DFT results

r2SCAN meta-GGA gives orthorhombic B3NiRh3 [Pnma, no. 62] a mean atomic volume of 9.8 A^3/atom.
r2SCAN meta-GGA predicts that the (150) surface of DyCoCd [Cmcm] has a surface energy per unit area of 1.17 J m-2.
the study of a defect in HSE06 (with r2SCAN+rVV10's lattice and size correction) gives Mo on Sn's site in Cd2SnSiAs4 [I-4] a HSE06 donor charge transition level below the conduction band minimum of 0.64 eV and a min(E_T − E_V, E_C − E_T) for the deepest defect level in HSE06 of 0.28 eV.
r2SCAN meta-GGA predicts that hexagonal Ga3Sb3Zr10 [P-62m, no. 189] has an E_f of -0.73 eV atom⁻¹.
r2SCAN meta-GGA predicts that orthorhombic O5P2 [Fdd2, no. 43] has a mean longitudinal optical phonon energy ħω_LO of 96 meV.
r2SCAN meta-GGA gives orthorhombic Ga2Rh2Sr [Fddd, no. 70] a surface energy for the energetically favored orientation and termination of 0.72 J m-2 and a WF of the most easily formed facet in its most stable termination of 2.05 eV.
r2SCAN+U gives MnO3Si clinopyroxene(1 1 0) a surface energy per unit area of 0.84 J m-2.
r2SCAN meta-GGA predicts that La2O2(O2) [C2/m] has an E_f of -3.14 eV atom⁻¹.